gas-phase DEA pathway of (CF$_{3}$)$_{2}$CO with CF$_{3}$CO⁻ as the ionic fragment and CF$_{3}$ as the neutral fragment, parent molecule: hexafluoroacetone
functional: CCSD(T)//ωB97X-D3(BJ)
remark: not checked against measurements
thermochemical threshold at 0 K: 1.96 eV

Ge(100)-(2×1) with two H per dimer, one on each dimer atom, SiH4 adsorbed, 1.28 nm² periodic slab model
functional: r²SCAN+rVV10
remark: not checked against measurements
adsorption energy for molecular (undissociated) adsorption, negative if favourable: -0.21 eV

polar orthorhombic (Pca21) Hf0.75Zr0.25O2, stress-free, one quasi-random Hf24Zr8O64 cell
functional: r²SCAN+rVV10
density: 9.409 g/cm3
effective phonon frequency of the polar modes: 311 cm^-1

clean (0001) surface of ruthenium, reaction MoO2Cl2 → MoOCl2* + O* at a full inhibitor layer of pyridine (bound by pyridine → pyridine*; 2.5 per nm²), 1.57 nm² slab cell, gas phase at 10 Pa
functional: transition-state theory on rev-vdW-DF2//r²SCAN+rVV10
remark: not checked against measurements; with estimated vibrations
log10 of the rate constant from the adsorbed state in s⁻¹ at 400 °C: -0.7

C$_{2}$H$_{4}$/α-Al$_{2}$O$_{3}$(0001) adsorption system, bare surface, intact molecule, surface coverage 0.73 nm^-2
functional: ωB97M-V//r²SCAN+rVV10
E$_{ads}$ (negative for stable adsorption): -0.89 eV

the reaction Ir(C2H5)Cl2* + H* → IrCl2* + C2H6* on Ir(111)
functional: harmonic transition-state theory on r²SCAN+rVV10//rev-vdW-DF2
remark: the same calculation in rev-vdW-DF2 missed its lab check on barriers
lg(k$_{f}$/s⁻¹) at 200 °C, site-normalised, unit coverages: 5.0
lg(k$_{f}$/s⁻¹) at 300 °C, site-normalised, unit coverages: 6.4
lg(k$_{f}$/s⁻¹) at 400 °C, site-normalised, unit coverages: 7.4

silanol-terminated SiO$_{2}$(101) in the α-cristobalite structure, α$_{OH}$ = 4.9 OH/nm² (single silanols only), reaction O-AlMe(OiPr)* → O-AlMe(OH)* + MeCH=CH2 (alkene elimination; following O-H* + AlMe2(OiPr) → O-AlMe(OiPr)* + CH4; the grafted Al is bonded to one O and one OH of the surface), 1.63 nm² simulation cell
functional: rev-vdW-DF2//r²SCAN+rVV10
remark: not checked against measurements
reaction energy to the separated products: 1.42 eV
reaction energy to separated products at the most favourable site found: 0.84 eV
reaction energy with products still adsorbed: 0.91 eV
desorption energy of the gas-phase product: 0.50 eV

second activated complex formed when an aqueous OH⁻ ion cleaves the silicon–oxygen bond of the SiO$_{2}$ model compound Si(OH)$_{3}$-OSi(OH)$_{3}$, 3 further explicit waters, etchant at 1 mol/L, associative path; at this point: Si-O breaks
functional: B3LYP-D4/C-PCM
internuclear distance of the scissile Si–O bond to the leaving group: 2.236 Å
magnitude of the imaginary wavenumber: 171 cm^-1

the gas-phase dissociation HfCl2(OiPr)⁻ → HfCl2⁻ + OiPr
functional: ωB97M-V//ωB97X-D3(BJ)
remark: not checked against measurements
dissociation energy (T = 0 K): 4.87 eV

3C-SiC, substitutional nitrogen impurity at the carbon site, charge state +1
functional: r2SCAN meta-GGA
on-site IFC of N (isotropic): 18.5 eV/Å²

bare Mo(110), MoF6 adsorbed, 1.12 nm² cell
functional: r²SCAN+rVV10
change in surface dipole moment per simulation cell upon adsorption (positive when its positive end faces outward): -0.71 e Å
work-function shift on adsorption: 1.11 eV
ZPE correction to E$_{ads}$: -0.03 eV
entropy change on adsorption (harmonic approximation, 250 °C, 1 bar): -154 J/(mol K)

[GeF$_{4}$-F]⁻ + OH⁻ reaction (Ge–F bond cleavage, aqueous), 1 M etchant, 3 more waters treated explicitly, associative channel
functional: r²SCAN-D4/SMD//B3LYP-D4
remark: this method missed its lab check; continuum solvation is poor at so high a charge
G$_{rel}$ of the reactant complex (RC) at 25 °C, with the infinitely separated reactants set to zero: 34.4 kJ mol⁻¹
G$_{rel}$ of the Ge–O bond-forming, H-transfer transition state TS1 (25 °C, zero at separated reactants): 38.6 kJ mol⁻¹
G(adduct intermediate) − G(separated reactants) at 25 °C: -75.3 kJ mol⁻¹
Gibbs free energy of TS2 (Ge–F bond cleavage) relative to the separated reactants at 25 °C: -16.5 kJ mol⁻¹
ΔG$_{PC}$ relative to isolated reactants (T = 25 °C): -56.1 kJ mol⁻¹